First-principles data

* periclase (magnesia), complex of substitutional fluorine on the oxygen site and a magnesium monovacancy, charge 0, spin 1/2, about C4v symmetry, nucleus: Mg with 6 O at 2.01 to 2.23 Å, 2.23 Å from the atom with the most spin: r2SCAN on HSE06 geometries (remark: HSE06, which gave the structure, may spread the hole too far; the isotropic part lacks core polarization) isotropic HFCC of magnesium-25 4.37 MHz, axial component b of the ²⁵Mg hyperfine tensor (A∥ = A_iso + 2b) -0.62 MHz